We ran r2SCAN+rVV10 on PbMo2O5(SeO3)2 [P-1] and found that its depth of the self-trapped hole's level is 1.06 eV and its hole self-trapping energy is 0.388 eV.

When Nd3NS3 [Pnma] is calculated with r2SCAN+rVV10, the density-of-states mass of the electrons is 0.57 mₑ, the density-of-states mass of the holes is 1.13 mₑ, the electrons' least distance to the next band, among the states near their edge is 0.36 eV, the electron mass in the lightest direction is 0.32 mₑ, the electron mass in the heaviest direction is 0.82 mₑ and the distance from the electrons' edge to the other spin's is 0.00 eV.